Calculated properties

gaseous PbMe4⁺, doublet, cation of: tetramethyllead by ωB97X-D3(BJ) => zero point energy (ZPE) 3.856 eV